Relaxed structures from a DFT study of Ga on In's site at the In core of the 90° Shockley partial in InP (F-43m)

They can include metastable forms and reference structures, such as a clean host or a free molecule. Learned potentials proposed many of the starting structures, and made any amorphous part.

The defect in the dipole's cell (GaIn287P288, charge -2), relaxed in r2SCAN:
576
Lattice="20.4103 -20.5032 0.021 22.9027 20.5032 -0.0398 0 0 16.707" pbc="T T T"
P 21.239 -17.518 0.044
In 23.629 -16.655 0.032
P 16.283 -14.086 0.033
P 23.52 -14.095 0.016
In 18.702 -13.238 0.026
P 11.415 -10.664 0.037
P 18.675 -10.674 0.016
In 13.84 -9.798 0.013
In 21.09 -9.822 0.006
P 21.134 -7.261 0.001
In 8.959 -6.355 0.029
In 16.329 -6.396 0.002
In 30.712 -6.429 -0.005
P 37.695 -3.916 0.012
P 8.865 -3.796 0.028
In 3.977 -2.984 0.035
P 39.781 -0.446 0.001
In 8.223 0.408 0.019
P 36.894 2.938 0.033
In 39.303 3.853 0.013
P 17.439 6.447 -0.013
P 24.598 6.425 -0.017
P 31.886 6.357 0.025
In 19.83 7.292 -0.016
In 27.023 7.268 -0.011
In 34.309 7.252 0.009
P 19.836 9.842 -0.003
P 27.055 9.831 -0.005
In 15.043 10.634 0.007
In 22.236 10.694 -0.007
In 29.476 10.688 0.006
P 22.186 13.248 0.003
P 29.447 13.254 -0.005
In 17.393 14.044 -0.004
In 24.591 14.101 -0.003
P 24.47 16.655 0.001
In 19.644 17.499 0.001
P 3.602 -0.44 0.104
In 1.189 0.434 0.079
In 31.887 3.769 0.064
P 15.007 13.179 0.052
In 33.205 -3.08 0.222
In 14.564 0.585 0.194
P 33.948 -0.612 0.838
In 12.054 0.588 1.403
P 35.974 -0.614 1.81
P 12.74 -3.7 1.917
P 29.995 -0.495 1.917
In 12.667 -6.283 2.034
P 27.216 -3.865 2.042
In 29.617 -3.04 2.041
P 22.929 -0.424 2.042
In 25.375 0.446 1.959
P 11.425 3.025 1.993
P 25.705 2.993 2.04
In 28.168 3.817 2.041
In 6.762 3.895 2.041
In 13.785 3.934 2.036
In 9.075 7.264 2.013
P 17.635 -17.506 2.135
In 20.041 -16.65 2.129
P 19.915 -14.093 2.112
P 27.088 -14.063 2.068
In 15.025 -13.27 2.121
In 22.32 -13.242 2.102
P 15.032 -10.685 2.109
P 22.285 -10.684 2.092
P 29.453 -10.696 2.06
In 31.862 -9.907 2.069
In 10.215 -9.76 2.128
In 17.459 -9.826 2.105
In 24.684 -9.822 2.084
P 31.845 -7.374 2.065
P 17.511 -7.257 2.105
P 24.717 -7.267 2.075
P 10.231 -7.172 2.116
In 19.937 -6.404 2.09
In 27.119 -6.422 2.064
P 5.235 -3.819 2.133
P 20.087 -3.843 2.09
In 36.513 -3.124 2.116
In 22.512 -2.966 2.06
In 15.268 -2.928 2.06
P 15.906 -0.445 2.125
In 18.274 0.431 2.104
In 40.863 0.445 2.113
P 4.404 2.972 2.094
P 18.503 2.988 2.071
In 35.545 3.708 2.1
In 20.896 3.863 2.071
P 35.505 6.315 2.088
P 21.001 6.421 2.078
P 28.243 6.389 2.068
P 13.843 6.467 2.067
In 30.678 7.241 2.115
In 16.246 7.266 2.078
In 23.406 7.282 2.078
P 16.245 9.809 2.094
P 23.436 9.841 2.086
P 30.705 9.825 2.095
In 18.632 10.678 2.09
In 25.849 10.696 2.087
P 18.577 13.228 2.103
P 25.816 13.257 2.09
In 20.966 14.092 2.091
In 28.233 14.124 2.092
P 20.835 16.646 2.097
In 23.224 17.51 2.083
P 22.866 20.059 2.089
In 34.228 -6.547 2.19
In 7.657 -2.916 2.16
In 4.838 0.43 2.165
P 33.024 2.882 2.21
P 34.166 -4.016 2.342
P 7.297 -0.372 2.256
In 32.312 0.402 2.52
P 12.298 -0.413 3.821
In 28.812 0.417 3.979
P 30.624 -4.09 4.109
P 23.667 -3.849 4.146
In 26.073 -2.989 4.125
In 11.643 -2.879 4.09
P 26.421 -0.442 4.097
P 39.57 -0.435 4.12
In 37.072 0.408 4.122
P 14.922 2.972 4.112
P 7.882 3.097 4.149
In 10.273 3.927 4.098
In 24.508 3.852 4.139
P 10.263 6.468 4.107
P 21.235 -17.523 4.215
In 23.632 -16.666 4.203
P 16.272 -14.105 4.205
P 23.508 -14.111 4.189
In 18.691 -13.253 4.198
In 25.902 -13.257 4.174
P 11.418 -10.678 4.208
P 18.671 -10.69 4.189
P 25.851 -10.706 4.169
In 28.251 -9.885 4.153
In 13.829 -9.764 4.186
In 21.084 -9.835 4.18
P 21.13 -7.275 4.172
P 28.24 -7.345 4.152
P 13.853 -7.175 4.158
In 30.655 -6.607 4.158
In 16.305 -6.363 4.189
In 23.536 -6.406 4.16
In 9.031 -6.241 4.21
P 37.669 -3.876 4.244
P 16.423 -3.799 4.192
P 9.07 -3.636 4.217
In 3.941 -2.992 4.209
In 18.89 -2.962 4.172
P 3.56 -0.447 4.194
P 19.349 -0.43 4.234
In 1.144 0.426 4.199
In 14.694 0.4 4.188
In 21.782 0.439 4.166
P 29.35 2.939 4.15
P 22.083 2.991 4.152
P 36.848 2.966 4.176
In 17.309 3.837 4.153
In 39.282 3.831 4.17
P 17.407 6.396 4.169
P 24.617 6.417 4.156
P 31.872 6.363 4.224
In 34.31 7.232 4.182
In 12.659 7.281 4.155
In 19.8 7.265 4.167
In 27.041 7.271 4.159
P 12.644 9.817 4.156
P 19.82 9.822 4.179
P 27.082 9.843 4.168
In 15.052 10.614 4.192
In 22.219 10.685 4.174
In 29.504 10.726 4.181
P 15.023 13.145 4.237
P 22.169 13.241 4.182
P 29.512 13.308 4.173
In 17.38 14.075 4.197
In 24.572 14.095 4.175
P 24.44 16.65 4.175
In 19.615 17.527 4.173
In 31.845 3.782 4.288
In 32.92 -3.146 4.41
In 8.375 0.583 4.406
P 32.198 -0.656 4.926
In 10.859 0.589 5.661
P 30.159 -0.67 5.858
P 29.446 -10.695 6.246
In 27.097 -6.465 6.243
P 27.155 -3.913 6.221
P 20.094 -3.848 6.249
In 29.556 -3.162 6.182
In 22.52 -2.978 6.243
In 40.79 0.423 6.235
In 25.353 0.45 6.228
P 11.441 3.04 6.168
P 18.478 2.98 6.247
P 25.691 2.997 6.237
In 20.887 3.844 6.238
In 28.141 3.837 6.227
In 13.828 3.861 6.218
P 13.841 6.415 6.23
P 20.997 6.405 6.249
In 9.068 7.266 6.208
In 23.405 7.266 6.244
P 22.849 20.077 6.24
P 17.599 -17.519 6.302
In 20.013 -16.671 6.298
P 19.899 -14.109 6.289
P 27.084 -14.075 6.275
In 22.307 -13.26 6.279
In 15.063 -13.228 6.296
P 15.045 -10.653 6.274
P 22.271 -10.7 6.27
In 31.852 -9.888 6.268
In 10.219 -9.774 6.299
In 17.472 -9.818 6.275
In 24.67 -9.84 6.255
P 31.832 -7.358 6.272
P 17.522 -7.256 6.263
P 24.692 -7.287 6.251
P 10.231 -7.184 6.295
In 34.224 -6.529 6.333
In 19.945 -6.405 6.26
In 12.667 -6.296 6.274
P 5.207 -3.851 6.284
P 12.736 -3.711 6.275
In 36.444 -2.988 6.319
In 7.617 -2.928 6.283
In 15.24 -2.908 6.303
P 36.053 -0.453 6.251
P 7.005 -0.44 6.334
P 22.939 -0.439 6.25
In 4.638 0.418 6.32
In 18.096 0.435 6.304
P 4.388 2.976 6.276
In 35.63 3.822 6.306
In 6.76 3.88 6.264
P 28.237 6.403 6.254
P 35.552 6.396 6.272
In 16.232 7.258 6.26
In 30.672 7.256 6.305
P 16.239 9.804 6.286
P 23.433 9.826 6.256
P 30.702 9.834 6.276
In 18.624 10.683 6.267
In 25.846 10.678 6.256
P 18.57 13.235 6.288
P 25.804 13.238 6.257
In 20.956 14.11 6.266
In 28.217 14.1 6.255
P 20.82 16.665 6.267
In 23.21 17.527 6.259
P 34.147 -4.008 6.421
P 15.629 -0.368 6.424
P 33.192 2.967 6.362
In 33.629 0.451 6.697
P 10.594 -0.425 8.045
In 29.173 0.397 8.139
P 26.649 -0.443 8.226
P 25.856 -10.677 8.346
In 28.261 -9.858 8.336
P 28.259 -7.315 8.337
P 13.884 -7.217 8.347
In 23.54 -6.403 8.344
P 30.658 -3.968 8.314
P 16.477 -3.839 8.347
P 23.686 -3.842 8.332
In 18.922 -2.984 8.346
In 26.098 -2.966 8.316
In 11.272 -2.895 8.271
P 19.341 -0.447 8.343
P 39.678 -0.434 8.349
In 21.752 0.44 8.319
P 7.939 2.975 8.328
P 22.068 2.99 8.33
P 29.408 2.952 8.283
P 14.997 3.099 8.332
In 10.293 3.897 8.262
In 17.372 3.903 8.341
In 24.492 3.859 8.325
P 10.259 6.442 8.292
P 17.44 6.446 8.347
P 24.601 6.416 8.338
In 12.66 7.255 8.315
In 19.829 7.294 8.339
In 27.027 7.257 8.346
P 12.65 9.793 8.324
P 27.055 9.821 8.35
In 22.234 10.7 8.343
P 22.181 13.255 8.347
In 24.585 14.107 8.344
P 24.461 16.662 8.337
P 21.223 -17.527 8.386
In 23.616 -16.669 8.381
P 16.275 -14.101 8.386
P 23.508 -14.11 8.367
In 18.691 -13.248 8.379
In 25.892 -13.222 8.351
P 11.418 -10.677 8.393
P 18.67 -10.682 8.368
In 13.837 -9.794 8.372
In 21.084 -9.829 8.359
P 21.13 -7.267 8.353
In 30.658 -6.499 8.353
In 8.952 -6.365 8.385
In 16.327 -6.394 8.357
P 37.633 -3.853 8.408
P 8.857 -3.809 8.388
In 3.968 -2.979 8.381
In 37.2 0.342 8.434
In 1.138 0.422 8.386
In 8.201 0.398 8.407
P 36.863 2.928 8.376
In 31.894 3.762 8.441
In 39.267 3.83 8.364
P 31.889 6.351 8.388
In 34.319 7.231 8.377
P 19.836 9.844 8.35
In 15.039 10.654 8.372
In 29.476 10.679 8.368
P 14.989 13.195 8.421
P 29.443 13.244 8.352
In 17.356 14.106 8.367
In 19.594 17.524 8.356
In 33.006 -3.062 8.494
P 3.57 -0.438 8.452
In 14.521 0.59 8.575
P 33.667 -0.704 8.881
In 12.036 0.607 9.874
P 12.741 -3.684 10.312
P 29.984 -0.511 10.348
In 25.401 0.433 10.315
P 27.091 -14.069 10.424
P 22.281 -10.689 10.445
P 29.457 -10.689 10.421
In 31.867 -9.889 10.429
In 24.68 -9.828 10.438
P 31.856 -7.358 10.423
P 24.707 -7.275 10.432
In 19.94 -6.406 10.443
In 27.109 -6.432 10.423
In 12.666 -6.273 10.405
P 27.198 -3.879 10.412
P 20.095 -3.844 10.442
In 22.522 -2.968 10.418
In 29.596 -3.045 10.408
In 15.276 -2.93 10.417
P 22.946 -0.428 10.393
In 40.868 0.431 10.428
P 4.403 2.971 10.443
P 18.502 2.983 10.428
P 25.715 2.985 10.396
P 11.424 3.06 10.359
In 28.182 3.802 10.398
In 6.766 3.886 10.394
In 20.896 3.859 10.423
In 13.789 3.951 10.394
P 21.002 6.417 10.428
P 28.25 6.378 10.424
P 13.844 6.482 10.425
In 9.075 7.273 10.382
In 16.246 7.279 10.434
In 23.405 7.282 10.427
P 23.436 9.842 10.433
In 18.629 10.69 10.437
In 25.848 10.699 10.435
P 18.573 13.238 10.441
P 25.814 13.261 10.436
In 20.962 14.101 10.436
In 28.231 14.13 10.442
P 20.833 16.649 10.428
In 23.218 17.511 10.423
P 22.875 20.059 10.422
P 17.621 -17.514 10.482
In 20.025 -16.659 10.475
P 19.913 -14.1 10.463
In 15.023 -13.279 10.476
In 22.316 -13.248 10.453
P 15.034 -10.691 10.461
In 10.218 -9.767 10.483
In 17.459 -9.828 10.458
P 17.514 -7.259 10.456
P 10.233 -7.175 10.47
In 34.221 -6.441 10.542
P 5.233 -3.812 10.479
In 7.653 -2.901 10.515
In 36.486 -2.88 10.503
P 15.878 -0.442 10.498
P 36.035 -0.399 10.544
In 4.833 0.428 10.518
In 18.255 0.426 10.463
In 35.578 3.655 10.492
P 35.514 6.286 10.453
In 30.689 7.225 10.483
P 16.243 9.821 10.452
P 30.709 9.813 10.455
P 34.152 -3.914 10.624
P 33.054 2.837 10.561
P 7.303 -0.357 10.658
In 32.396 0.315 10.778
P 12.215 -0.33 12.332
In 28.817 0.42 12.375
In 37.417 0.414 12.441
P 23.511 -14.108 12.541
In 25.904 -13.252 12.525
P 18.681 -10.678 12.542
P 25.857 -10.7 12.523
In 28.256 -9.873 12.509
In 13.831 -9.771 12.537
In 21.093 -9.827 12.534
P 21.136 -7.269 12.528
P 28.25 -7.334 12.51
P 13.859 -7.182 12.513
In 30.664 -6.583 12.51
In 16.31 -6.369 12.541
In 23.541 -6.402 12.518
P 30.65 -4.067 12.474
P 37.703 -3.869 12.54
P 16.432 -3.806 12.543
P 23.674 -3.847 12.511
In 18.896 -2.967 12.524
In 26.083 -2.989 12.499
In 11.623 -2.832 12.47
P 3.562 -0.446 12.545
P 26.424 -0.442 12.473
In 1.153 0.431 12.534
In 21.786 0.439 12.507
P 29.362 2.939 12.517
P 14.919 2.971 12.464
P 22.086 2.991 12.503
P 7.886 3.096 12.508
In 17.307 3.836 12.507
In 10.273 3.927 12.469
In 24.51 3.855 12.486
In 39.307 3.856 12.534
P 17.405 6.394 12.52
P 24.617 6.419 12.505
P 10.267 6.469 12.474
In 34.316 7.222 12.53
In 12.66 7.292 12.516
In 19.799 7.262 12.515
In 27.04 7.276 12.504
P 12.647 9.828 12.515
P 19.822 9.817 12.52
P 27.081 9.848 12.517
In 15.049 10.649 12.542
In 22.219 10.685 12.522
In 29.504 10.729 12.531
P 22.171 13.239 12.524
P 29.51 13.313 12.524
In 17.39 14.094 12.536
In 24.573 14.096 12.522
P 24.441 16.649 12.517
In 19.658 17.522 12.532
P 21.232 -17.52 12.563
In 23.63 -16.664 12.551
P 16.296 -14.085 12.559
In 18.709 -13.238 12.55
P 11.42 -10.685 12.563
In 9.031 -6.239 12.561
P 9.066 -3.633 12.571
In 3.941 -2.99 12.556
P 19.357 -0.435 12.578
P 39.839 -0.434 12.578
In 14.664 0.404 12.567
P 36.911 2.966 12.579
In 31.882 3.72 12.642
P 31.888 6.321 12.587
P 15.022 13.186 12.576
In 32.952 -3.106 12.73
In 8.451 0.602 12.815
P 32.286 -0.619 13.364
Ga 10.837 0.634 14.01
P 30.217 -0.632 14.246
In 29.61 -3.119 14.547
P 36.247 -0.463 14.538
P 11.412 2.918 14.502
P 19.916 -14.092 14.644
P 27.087 -14.063 14.628
In 15.073 -13.222 14.643
In 22.322 -13.245 14.633
P 15.051 -10.651 14.625
P 22.284 -10.686 14.625
P 29.457 -10.679 14.602
In 31.861 -9.865 14.625
In 10.218 -9.769 14.646
In 17.477 -9.815 14.628
In 24.683 -9.824 14.609
P 17.526 -7.255 14.617
P 24.711 -7.271 14.607
P 31.855 -7.328 14.624
P 10.232 -7.179 14.646
In 19.948 -6.404 14.615
In 27.117 -6.443 14.6
In 12.67 -6.299 14.623
P 27.206 -3.891 14.59
P 5.204 -3.847 14.636
P 20.094 -3.848 14.605
P 12.748 -3.715 14.616
In 22.516 -2.975 14.599
In 36.535 -3.011 14.626
In 7.614 -2.926 14.633
P 22.926 -0.435 14.601
In 18.118 0.434 14.649
In 25.329 0.463 14.574
In 40.973 0.455 14.643
P 4.387 2.985 14.628
P 18.483 2.979 14.596
P 25.688 3.007 14.588
In 13.793 3.818 14.567
In 20.889 3.847 14.587
In 6.76 3.89 14.616
In 28.136 3.858 14.568
P 13.825 6.382 14.581
P 20.998 6.408 14.6
P 28.234 6.419 14.604
P 35.56 6.41 14.633
In 16.217 7.242 14.607
In 9.072 7.279 14.568
In 23.404 7.27 14.593
In 30.675 7.254 14.642
P 16.234 9.794 14.625
P 23.431 9.83 14.606
P 30.703 9.834 14.624
In 18.625 10.662 14.611
In 25.845 10.682 14.606
P 18.587 13.211 14.614
P 25.803 13.242 14.608
In 20.972 14.09 14.62
In 28.217 14.104 14.606
P 20.855 16.642 14.622
In 23.24 17.516 14.62
P 22.973 20.073 14.634
P 17.633 -17.505 14.672
In 20.039 -16.652 14.658
In 34.246 -6.492 14.685
In 15.25 -2.914 14.653
P 7.011 -0.438 14.675
In 4.644 0.428 14.664
In 35.675 3.843 14.653
P 34.203 -3.952 14.763
P 15.661 -0.379 14.766
P 33.249 2.924 14.752
In 33.915 0.432 15.064
P 10.609 -0.383 16.225
In 29.114 0.435 16.456
In 11.274 -2.864 16.578
P 26.617 -0.428 16.576
In 37.377 0.392 16.615
P 29.395 2.977 16.63
In 10.297 3.86 16.598
P 10.263 6.413 16.635
In 25.901 -13.199 16.702
P 25.878 -10.65 16.699
In 28.284 -9.818 16.688
P 28.308 -7.266 16.69
P 13.889 -7.226 16.691
In 23.545 -6.397 16.696
P 30.793 -3.867 16.676
P 16.477 -3.842 16.702
P 23.688 -3.836 16.685
In 18.919 -2.983 16.699
In 26.099 -2.958 16.662
P 19.35 -0.449 16.692
In 21.751 0.448 16.671
P 7.929 2.979 16.681
P 22.067 2.997 16.683
P 15.001 3.099 16.678
In 17.374 3.905 16.687
In 24.488 3.869 16.673
In 12.658 7.243 16.665
P 12.651 9.783 16.673
